First-principles data

| Formula | Space group | System | Method | Remark | Substitution energy [eV] |
|---|---|---|---|---|---|
| In3P2Sb | P3m1 | S substituting for Sb, 1 in 4 | PET-OMat-S (machine-learned potential) | - | -0.95 |
| rhombohedral GaS | No. 166 | Ga-site Zn (Zn_Ga), 1-in-14 doping, with +2.4% equibiaxial strain parallel to (0001) | PBE+D3(BJ) | - | 0.67 |
| Hf3SnO8 | Immm | Bi substituting for Hf (site 1 of 2), 1 in 6 | vdW-DF-cx | - | 8.79 |
| trigonal ordered Ga0.5Al0.5N | No. 156 | Al-site Si (Si_Al) (site 2 of 3), substituted fraction x = 1/12 | MACE-MPA-0 (machine-learned potential) | - | 0.98 |
| alpha-SrSi2 | - | Si-site Sb (Sb_Si), substituted fraction x = 1/16 | PBE | doubtful: it includes the strain energy of another functional's geometry | 0.35 |
| trigonal Nb2CN | No. 164 | Nb-site Bi (Bi_Nb), 1-in-18 doping, with +2% equibiaxial strain parallel to (0001) | PBEsol | - | 6.38 |
| Mg3CdS4 | R3m | Cu substituting for Cd, under -1.5% of biaxial strain in the (111) plane, 1 in 4 | PBEsol | - | 1.72 |
| triclinic ordered Hf0.75Zr0.25S1.75Se0.25 | No. 1 | Hf-site Y (Y_Hf) (site 2 of 3), substituted fraction x = 1/6 | PBE+D3(BJ) | - | 0.34 |
| Sc2PCl3 | P4/mmm | Pb substituting for Sc, 1 in 8 | optB86b-vdW | doubtful: it includes the strain energy of another functional's geometry | 4.29 |
| InGaAsSb | R3m | Mg substituting for In, 1 in 7 | PBE | doubtful | -0.16 |
| tetragonal SrHfO3 | - | Sr-site Ca (Ca_Sr), substituted fraction x = 1/6 | PBEsol | - | 0.29 |
| trigonal Al2GaN3 | No. 156 | Al-site Cd (Cd_Al) (site 1 of 4), substituted fraction x = 1/16 | SevenNet-l3i5 (machine-learned potential) | - | 5.49 |
| rhombohedral Ti2CN | No. 166 | N-site B (B_N), substituted fraction x = 1/7 | r2SCAN | - | 2.87 |
| rhombohedral GeSb2Se2Te2 | No. 160 | Te-site P (P_Te) (next to 3 Sb), substituted fraction x = 1/8 | rev-vdW-DF2 | - | 0.56 |
| rhombohedral YSc3AlN5 | No. 160 | N-site S (S_N) (site 1 of 5), substituted fraction x = 1/15 | r2SCAN+D3(BJ) | doubtful | 1.22 |
| hexagonal MoSeTe | No. 187 | Te-site Bi (Bi_Te), substituted fraction x = 1/8 | optB88-vdW | doubtful: it includes the strain energy of another functional's geometry | 1.27 |